| Formula | Symmetry | Case | Functional | Nearest-neighbor Re-Se distance (charge state +3) [Å] | Re off-site displacement, q = +3 [Å] | Nearest-neighbor Re-Se distance (charge state +1) [Å] | Re off-site displacement, q = +1 [Å] | Nearest-neighbor Re-Se distance (charge state 0) [Å] | Re off-site displacement, q = 0 [Å] |
|---|---|---|---|---|---|---|---|---|---|
| MgZnSe2 | P-4m2 | Re on Mg's site, an ordered alloy | DD-RSH-CAM | 2.34 | 0.01 | 2.48 | 0.03 | 2.56 | 0.06 |